DFT results

Q: What does r2SCAN on r2SCAN+rVV10 geometries give for a Cl atom (bonded to In, and to Ir of the surface; one of 2 alike) of intact adsorbed InCl3 on (2×2)-O_fcc/Ir(111) at θ_O = 0.25 (0.98 nm⁻² coverage) (remark: partly dissociated, with a bond stretched by over 18%)?
A: The Cl Bader charge (ground state) is -0.45 e, the Bader charge on Cl in the core-hole state, including the charge of the hole is 0.03 e and the ΔN_Bader of the adsorbate (core-hole state minus ground state, overestimates charge transfer) is 0.63.

Task: estimate the r2SCAN on r2SCAN+rVV10 geometries result for a Cl atom (bonded to Si, and to Al of the surface; Cl-Si 2.09 Å, Cl-surface Al 2.38 Å) of intact adsorbed SiCl4 on F-covered AlN(0001) (3 F per 4 topmost Al) (1.00 nm⁻² coverage) (remark: the slab has an unscreened polarization field; at best metastable, as a reacted form is lower; a bond of the surface opens).
Answer: Cl Bader charge (ground state) -0.71 e, Bader charge on Cl in the core-hole state, including the charge of the hole -0.04 e and ΔN_Bader of the adsorbate (core-hole state minus ground state, overestimates charge transfer) 0.18

Task: estimate the r2SCAN on r2SCAN+rVV10 geometries result for a Cl atom (bonded to Si, and to Ta of the surface; one of 2 alike) of intact adsorbed SiH2Cl2 on structurally distorted (100)-oriented cubic TaN with a bare surface (0.65 nm⁻² coverage) (remark: the thin slab distorts; the surface is metastable, as it has a lower form; at best metastable, as a reacted form is lower).
Answer: Cl Bader charge (ground state) -0.72 e, Bader charge on Cl in the core-hole state, including the charge of the hole -0.05 e and ΔN_Bader of the adsorbate (core-hole state minus ground state, overestimates charge transfer) 0.37

Q: What does r2SCAN on r2SCAN+rVV10 geometries give for a Cl atom (bonded to Ge; one of 3 alike) of intact adsorbed GeCl4 on Ru(0001) surface with a 1/4 ML p(2×2) oxygen adlayer in hcp hollow sites (0.99 nm⁻² coverage) (remark: at best metastable, as a reacted form is lower)?
A: The Cl Bader charge (ground state) is -0.47 e, the Bader charge on Cl in the core-hole state, including the charge of the hole is 0.06 e, the ΔN_Bader of the adsorbate (core-hole state minus ground state, overestimates charge transfer) is 0.83 and the CLS_max − CLS_min for Cl 2p3/2 over like atoms (initial state) is 0.12 eV.

Q: What does r2SCAN on r2SCAN+rVV10 geometries give for a surface Cl atom (bonded to Ru of the adsorbate; 2.3 Å above the adsorbate-free surface's top heavy atom) beside reacted RuO4 (split into ClO2Ru (with Cl from the slab, on Si) and 2 × O (on Si)) on fully Cl-covered Si(111) (one terminal Cl per top Si) (0.87 nm⁻² coverage) (remark: other products may be lower; less sure, as electrons probably drifted into a level that the hole pulls down)?
A: The Bader charge on Cl in the core-hole state, including the charge of the hole is 0.14 e.

Task: estimate the r2SCAN on r2SCAN+rVV10 geometries result for a Cl atom (bonded to Mo, and to 3 Ta of the surface; one of 4 alike) of intact adsorbed MoCl5 on bare Ta(110) (coverage 0.81 per nm²) (remark: at best metastable, as a reacted form is lower).
Answer: Cl Bader charge (ground state) -0.69 e, Bader charge on Cl in the core-hole state, including the charge of the hole -0.17 e and ΔN_Bader of the adsorbate (core-hole state minus ground state, overestimates charge transfer) 0.62